First-principles data

According to PET-MAD-S 1.6 (machine-learned potential), HfZr5Si3 [Amm2] has a bulk modulus B of 115 GPa.

According to HSE06, Zn substituting for Si (site 3 of 3) in Y2Ir3Si5 [C2/c] (1 in 20) has a substitution energy E$_{sub}$ of 0.87 eV.

At the TASK level, Ti substituting for Y ($\mathrm{Ti_{Y}}$) (next to 3 Ca, 12 Mg and 1 Y) in trigonal CaMg$_8$Y$_3$ [P3m1, No. 156] (substitution level 1/9) shows a density of electronic states g(E) within roughly 0.4 eV on either side of the Fermi level of 0.671 states/eV per atom, a spin polarization near the Fermi level of 6.30 % and a largest local magnetic moment (spin contribution) of 1.845 μ_B.

At the PBEsol level, Zr$_2$AlN MAX phase shows a density of electronic states g(E) within roughly 0.4 eV on either side of the Fermi level of 0.380 states/eV per atom.

According to HSE06, orthorhombic ZrTi$_2$Co$_3$Cu$_6$ [Fmmm, No. 69] has a density of electronic states g(E) within roughly 0.4 eV on either side of the Fermi level of 0.274 states/eV per atom and an excess enthalpy over a mechanical mixture of I4/mmm ZrCoCu$_2$ and I4/mmm TiCoCu$_2$ of 7.103 meV per atom.

According to vdW-DF-C09, Hf3TiS2Se4Te2 [Cm] has a density of electronic states g(E) within roughly 0.4 eV on either side of the Fermi level of 0.254 states/eV per atom.

According to PBEsol, Sc substituting for Sn in L12 Pt3Sn [Pm-3m] (1 in 8) has a substitution energy E$_{sub}$ of -2.71 eV.

According to PBEsol, a neutral Sc-on-Ca antisite ($\mathrm{Sc_{Ca}}$) in tetragonal CaScSb [P4/nmm, No. 129] (24-atom supercell, elemental reference states) has an energy of formation of 0.32 eV.